Task: estimate the DFT (r2SCAN) result for Hf2MnRu (P4/mmm).
Answer: nearest neighbours (Hf–Ru) 2.79 Å and nearest neighbours (Hf–Mn) 2.83 Å

Q: What does r²SCAN shifted to the HSE06 gap give for vaterite CaCO3 (Ama2 model)?
A: The onset of direct absorption at 1 per μm is 7.14 eV, the calculated onset above band gap is 0.52 eV, the onset of direct absorption at 10 per μm is 8.24 eV, the direct absorption at 589 nm is 0.00 per μm and the efficiency of an ideal solar cell 0.5 μm thick by direct absorption is 0.0 %.

Q: What does hybrid DFT (HSE06) give for ordered KI0.25Br0.75 (Pm-3m)?
A: The calculated least direct gap is 5.40 eV, the calculated band gap with spin-orbit coupling is 5.13 eV and the calculated least direct gap with spin-orbit coupling is 5.13 eV.

Q: What does r²SCAN+U give for BaMo(BO3)2 (P-1)?
A: The distance to the next valence band of its spin is 0.04 eV.

Q: What does DFT (r2SCAN) give for La2CuZn4Ge3 (P-4m2)?
A: The interband ε2 (0.5 eV) is 47, the interband ε2 (0.75 eV) is 23, the interband ε2 (1 eV) is 34, the interband ε2 (1.25 eV) is 26, the interband ε2 (1.5 eV) is 25 and the interband ε2 (2 eV) is 24.

Task: estimate the hybrid DFT (HSE06) result for Eu(OH)I (C2/m).
Answer: calculated band gap 2.68 eV

Task: estimate the r²SCAN+rVV10 result for C22H16N6O10Zn (P-1).
Answer: electron density of states mass 6.0 m_e, effective density of conduction states at 300 K 3.7e+20 per cm³, distance to the next conduction band 0.04 eV, hole density of states mass 18 m_e, effective density of valence states at 300 K 1.9e+21 per cm³ and distance to the next valence band 0.00 eV

Q: What does DFT (r2SCAN) give for Zr2Mn2Sn (Cmmm)?
A: The formation energy is -0.19 eV/atom.

Q: What does r²SCAN+rVV10 give for FrAu2As (Cmcm)?
A: The formation energy is -0.35 eV/atom.

Q: What does DFT (r2SCAN) give for Sc2CrIr5B2 (P4/mbm)?
A: The states at Fermi level with spin-orbit coupling is 0.20 per eV per atom and the cohesive energy with spin-orbit coupling is 6.36 eV/atom.

Q: What does DFT (r2SCAN) give for Zr2Ni6Zn (C2/m)?
A: The shear modulus is 75.1 GPa, the Young's modulus is 198 GPa, the Poisson ratio is 0.32, the density is 8.53 g/cm³, the hydrostatic bulk modulus is 183 GPa and the universal anisotropy index is 0.41.

Q: What does DFT (r2SCAN) give for MoPd5Ag2 (I4/mmm)?
A: The mean Bader charge (Mo) is 1.07 e, the mean Bader charge (Pd) is -0.24 e and the mean Bader charge (Ag) is 0.07 e.

Task: estimate the DFT (r2SCAN) result for Ca3C3S (P1).
Answer: elastic constant (C44) 61.7 GPa, elastic constant (C55) 38.7 GPa, elastic constant (C66) 22.3 GPa, elastic constant (C14) 3.4 GPa, elastic constant (C15) -4.3 GPa and elastic constant (C16) 20.4 GPa

Task: estimate the DFT (r2SCAN) result for Y3Mg3CuZnGa (P-6).
Answer: resistivity times mean free path along worst axis 26.7 ×10⁻¹⁶ Ω m²

Task: estimate the r²SCAN+rVV10 result for Ba2AuTe2F2 (P-4m2).
Answer: elastic constant (C11) 89.1 GPa, elastic constant (C12) 37.9 GPa, elastic constant (C13) 42.4 GPa, elastic constant (C33) 48.7 GPa, elastic constant (C44) 28.7 GPa and elastic constant (C66) 24.6 GPa

Task: estimate the r²SCAN shifted to the HSE06 gap result for LiCu2O2 (Pnma).
Answer: refractive index at 589 nm (along a) 2.67, refractive index at 589 nm (along b) 2.68 and refractive index at 589 nm (along c) 2.29

Q: What does r²SCAN+rVV10 give for Na3LiU3Se8 (R-3m)?
A: The net magnetic moment is 0.00 μB/atom.

Q: What does r²SCAN shifted to the HSE06 gap give for V4Rh5As5 (I-4)?
A: The refractive index at 589 nm (across c) is 5.98 and the refractive index at 589 nm (along c) is 6.41.

Q: What does r²SCAN+rVV10 give for ordered Ba0.25Sr0.75S (Cmmm)?
A: The formation energy is -2.46 eV/atom.

Task: estimate the DFT (r2SCAN) result for Pd15Cu4In (P4/mmm).
Answer: nearest neighbours (Pd–Cu) 2.70 Å, nearest neighbours (Pd–Pd) 2.70 Å and nearest neighbours (Pd–In) 2.75 Å

Q: What does DFT (r2SCAN) give for YAu3 (Pmmn)?
A: The mean Bader charge (Y) is 1.85 e and the mean Bader charge (Au) is -0.62 e.

Task: estimate the r²SCAN shifted to the HSE06 gap result for SrAl2TeO6 (C2/c).
Answer: onset of direct absorption at 1 per μm 4.76 eV, calculated onset above band gap 0.05 eV, onset of direct absorption at 10 per μm 4.80 eV, direct absorption at 589 nm 0.00 per μm and efficiency of an ideal solar cell 0.5 μm thick by direct absorption 0.0 %

Q: What does r²SCAN+rVV10 give for NaTl2AlBr6 (P-3m1)?
A: The formation energy is -1.22 eV/atom.

Q: What does DFT (r2SCAN) give for Pd8Ga2S (C2/m)?
A: The formation energy is -0.43 eV/atom.